DFT results

crystal	space group	system	method	remark	¹⁷⁷Hf Fermi contact hyperfine interaction [MHz]	¹⁷⁷Hf dipolar HFC A_dip (A∥ = A_iso + 2A_dip) [MHz]
monoclinic HfO2	P2_1/c	defect pair of a N-for-O substitution and a N-for-O substitution (N(O)–N(O)), charge +2, spin 1, on the O site with 3 Hf at a mean 2.08 Å and the O site with 3 Hf at a mean 2.08 Å, about C1 symmetry, nucleus: Hf with 6 O at 2.06 to 2.22 Å and 1 N at 2.26 Å, 2.26 Å from the atom with the most spin	PBEsol on HSE06 geometries	the isotropic part lacks core polarization	31.1	3.88